First-principles data

Within r²SCAN, the (103) face of tetragonal niobium vanadium beryllium boride (Nb4V12BeB9) (P4/mcc) is found to have an electron work function of 4.26 eV.
The (100) face of tetragonal Mn4Pd intermetallic (I4/m) was studied in r²SCAN, where its electron work function equals 3.72 eV.
The (20-1) face of monoclinic vanadium chromium cobalt silicide (VCrCo2Si2) (P21/m) was studied in GGA-PBEsol, where its electron work function equals 4.58 eV.
Within GGA-PBEsol, the (210) face of cubic NbVMn4 intermetallic (F-43m) (spin polarisation off) is found to have an electron work function of 4.35 eV.
Within r²SCAN, the (101) face of tetragonal tungsten silicide (WSi) (P4/nmm) is found to have an electron work function of 4.83 eV.
The (0001) face of hexagonal chromium silicide (Cr5Si3) (P63/mcm) was studied in GGA-PBEsol, where its electron work function equals 4.34 eV.
Within r²SCAN, the (021) face of orthorhombic cobalt titanium silicide (Co2TiSi) (Pnma) is found to have an electron work function of 4.41 eV.
The (111) face of tetragonal manganese titanium silicide (Mn2TiSi) (P4/mmm) was studied in r²SCAN, where its electron work function equals 4.26 eV.